Calculated properties

With GGA-PBE, we obtain for Li2VNbO6 (R3) (remark: doubtful) a mean electron mass of 2.72 m_e.

With r2SCAN meta-GGA, we obtain for lanthanum lutetium oxide (LaLuO3) (C2/m) (ε_[100] = -1%, uniaxial) a mean electron mass of 1.25 m_e.

With r2SCAN meta-GGA, we obtain for Sr3ZrHfTiO9 (Amm2) ((100) biaxial strain, ε = -0.75%) a mean electron mass of 0.78 m_e.

Calculations on ordered Hf0.6Zr0.4O2 (I4/mmm) with rSCAN yield a mean electron mass of 1.05 m_e.